DFT results

HISS run on quartz (silica) (P3_221), Fe interstitial defect (Fe_i), total spin moment of 3 μB in the -1 charge state and 2 μB in the -2 charge state, with a metastable structure in the -1 charge state finished: mass-weighted displacement ΔQ between the charge states (-1/-2) = 5.29 amu^½ Å, largest displacement of an atom between the charge states (-1/-2) = 0.50 Å
r2SCAN+rVV10 run on polar Pca2₁ phase of Hf0.5Zr0.5O2 with 6.25 cat.% Al and compensating vacancies on 1.56% of O sites, (111)-oriented film at -1% epitaxial strain, biaxial, one Hf15Zr15Al2O63 special quasirandom structure, uniform switching through the t-phase (remark: the tetragonal structure is distorted) finished: mean travel of the anions relative to the cations = 0.459 Å, effective charge of an anion over its travel = -1.96 e
rev-vdW-DF2 run on solid Ga(Me)3, molecular solid crystallizing in C2/c, primitive cell containing 8 formula units (remark: this method missed its lab check on differences between like compounds; melting and decomposition are ignored; this method overstates metal-organics' vapor pressures, on average over tenfold; a very soft mode may overstate the entropy and pressure; this functional's sublimation energies depend on the pseudopotentials) finished: log10 of the vapor pressure in Pa (-125 °C) = -2.4, log10 of the vapor pressure in Pa (-75 °C) = 1.9, log10 of the vapor pressure in Pa (-25 °C) = 4.4, log10 of the vapor pressure in Pa (25 °C) = 6.0, sublimation temperature at a vapor pressure of 1 Torr = 202 K
DFT (LDA) run on polar Pca2₁ phase of Hf0.5Zr0.5O2 with 6.25 cat.% Y and compensating vacancies on 1.56% of O sites, (001) layer biaxially strained by -1%, one Hf15Zr15Y2O63 quasirandom cell, no configurational averaging (remark: not checked against measurements) finished: mean static permittivity (at fixed strain) = 22.2, static permittivity normal to the film (at fixed strain) = 24.1, mean optical permittivity = 5.25, static permittivity along the long axis a (at fixed strain) = 19.3, static permittivity along b (at fixed strain) = 23.4, static permittivity along the polar axis c (at fixed strain) = 24.1
ωB97M-V//r2SCAN+rVV10 run on H/Ge(100)-p(2×2) (bare surface, buckled dimers), adsorbate surface density 0.78 × 10¹⁸ m⁻² (remark: the same calculation in r2SCAN+rVV10 missed its lab check) finished: adsorption energy (negative if bound) = -2.80 eV, adsorption energy (against half a free H2 molecule) = -0.44 eV
RPBE run on Σ77 (645)[11-2] symmetric tilt grain boundary in bcc W (remark: not checked against measurements) finished: work of separation = 4.45 J/m²
DFT-r2SCAN run on N on O's site in amorphous InGaZnO4 of low density (5.53 g/cm³), charge -1, as a nitride ion, with N bonded to Ga at 1.95 Å, Zn at 1.95 Å, Zn at 1.96 Å, In at 2.14 Å (remark: a learned potential made the glass) finished: highest harmonic wavenumber of the defect's atoms, with the host held = 671 cm-1, Bader charge of that N = -1.53 e
HSE06 (partly with r2SCAN force constants) + T-matrix and Boltzmann transport run on zinc-blende gallium arsenide, Sr dopant on a Ga site (SrGa), 1E20 defects/cm3 of charge -1, Sr relaxes away from the ideal site, phonon scattering by carriers not included (remark: the same calculation in r2SCAN missed its lab check on dopants that give free carriers; the defect's scattering is probably a little low; from a small supercell, whose images affect the defect strongly) finished: mean phonon-defect scattering rate from the force-constant change alone (0.5 THz) = 0.27 ns⁻¹, mean phonon-defect scattering rate from the force-constant change alone (1 THz) = 30 ns⁻¹, mean phonon-defect scattering rate from the force-constant change alone (1.5 THz) = 110 ns⁻¹, mean phonon-defect scattering rate from the force-constant change alone (2 THz) = 94 ns⁻¹, mean phonon-defect scattering rate from the force-constant change alone (3 THz) = 62 ns⁻¹, mean phonon-defect scattering rate from the force-constant change alone (4 THz) = 29 ns⁻¹